Computed values

When the gas-phase dissociative ionization e⁻ + Hf(NH2)2(NMe2)2 → Hf(NH2)(NMe2)2 + NH2⁺ + 2 e⁻ is calculated with PBE0-D3(BJ)//ωB97X-D3(BJ) (remark: not checked against measurements), the thermochemical onset at 0 K is 15.52 eV.
When gas-phase negative ion formation via e⁻ + ClOF → ClF + O⁻ is calculated with CCSD(T)//ωB97X-D3(BJ) (remark: not checked against measurements), the thermochemical onset at 0 K is 0.22 eV.
When the CHF<sub>2</sub> + F⁺ + 2e⁻ channel in the electron ionization of gas-phase CHF<sub>3</sub> is calculated with r²SCAN-D4//ωB97X-D3(BJ), the thermochemical onset at 0 K is 22.80 eV.
We ran ωB97M-V//ωB97X-D3(BJ) on the gas-phase dissociative ionization e⁻ + MoCpCl(CO)3 → MoCpCl(CO)2⁺ + CO + 2 e⁻ (remark: not checked against measurements; far from the other functionals) and found that its thermochemical onset at 0 K is 8.17 eV.
When the gas-phase electron-impact dissociative ionization e + NbO<sub>2</sub> → NbO⁺ + O + 2e is calculated with B2GP-PLYP-D3(BJ)//ωB97X-D3(BJ) (remark: not checked against measurements), the thermochemical onset at 0 K is 13.85 eV.
When the gas-phase dissociative electron attachment e⁻ + SnMeBr3 → SnMeBr2⁻ + Br is calculated with ωB97M-V//ωB97X-D3(BJ) (remark: not checked against measurements), the thermochemical onset at 0 K is -0.05 eV.
We ran B2GP-PLYP-D3(BJ)//ωB97X-D3(BJ) on the electron-impact fragmentation of MoHF<sub>5</sub> gas into a rearranged MoHF<sub>4</sub>⁺ cation and the atomic anion F⁻ (remark: not checked against measurements; lacks the spin-orbit correction) and found that its thermochemical onset at 0 K is 9.41 eV.
When the gas-phase DEA reaction ScF<sub>3</sub> + e⁻ → ScF<sub>2</sub>⁻ + F is calculated with r²SCAN-D4//ωB97X-D3(BJ) (remark: not checked against measurements), the thermochemical onset at 0 K is 5.88 eV.
When the gas-phase dissociative ionization e⁻ + Si(OMe)3 → Si(OMe)2⁺ + OCH3 + 2 e⁻ is calculated with r²SCAN-D4//ωB97X-D3(BJ) (remark: not checked against measurements), the thermochemical onset at 0 K is 11.16 eV.
We ran ωB97M-V//ωB97X-D3(BJ) on the gas-phase ion-pair formation e⁻ + GeCl2(SMe2) → GeCl(SMe2)⁺ + Cl⁻ + e⁻ (remark: not checked against measurements) and found that its thermochemical onset at 0 K is 6.71 eV.
When the electron-impact fragmentation of VH<sub>3</sub> gas into a rearranged VH<sub>2</sub>⁺ cation and the atomic anion H⁻ is calculated with CCSD(T)//ωB97X-D3(BJ) (remark: not checked against measurements), the thermochemical onset at 0 K is 8.45 eV.
When the gas-phase dissociative electron attachment e⁻ + Co(allyl) → Co⁻ + allyl is calculated with ωB97M-V//ωB97X-D3(BJ) (remark: not checked against measurements), the thermochemical onset at 0 K is 0.97 eV.
When the gas-phase electron-impact dissociative ionization IrI(CO)2 + e⁻ → I⁺ + Ir(CO)2 + 2e⁻ is calculated with PBE0-D3(BJ)//ωB97X-D3(BJ) (remark: not checked against measurements; includes a large, rough spin-orbit shift), the thermochemical onset at 0 K is 13.27 eV.
We ran PBE0-D3(BJ)//ωB97X-D3(BJ) on the gas-phase ion-pair formation e⁻ + SnMe(OH)3 → SnMe(OH)2⁺ + OH⁻ + e⁻ (remark: not checked against measurements) and found that its thermochemical onset at 0 K is 9.40 eV.
We ran r²SCAN-D4//ωB97X-D3(BJ) on the gas-phase ion-pair formation e⁻ + AlH(NMe2)2 → Al(NMe2)2⁺ + H⁻ + e⁻ (remark: not checked against measurements) and found that its thermochemical onset at 0 K is 9.26 eV.
We ran r²SCAN-D4//ωB97X-D3(BJ) on the gas-phase dissociative ionization e⁻ + GeMe3(CH2tBu) → GeMe3⁺ + CH2tBu + 2 e⁻ (remark: not checked against measurements) and found that its thermochemical onset at 0 K is 9.37 eV.